According to DFT (r2SCAN), ordered Cd0.5Zn0.5O (space group No. 115) has a net spin moment of 0.0 μB/atom.

According to DFT (r2SCAN), Ba2Ge17 (space group No. 227) has a crystallographic density D_x of 4.99 g cm⁻³, a formation energy ΔE_cp relative to the most competing phases of 120 meV per atom, a cohesive energy of 3.76 eV per atom and a D(E_F) of 0.55 per eV per atom.

According to DFT (r2SCAN), B2 PdCu has a crystallographic density D_x of 10.67 g cm⁻³, a formation energy ΔE_cp relative to the most competing phases of -15 meV per atom, a cohesive energy of 4.12 eV per atom and a D(E_F) of 0.55 per eV per atom.

According to r²SCAN+DMFT at 600 K, RuSb2O6 (space group P42/mnm) (double counting: following, bands: r2scan, kelvin: 600) has a magnetic-ion PDOS normalized to the total DOS at the poorer DMFT gap edge (0 when the gap is absent or determined by a wide band) of 0.00 %.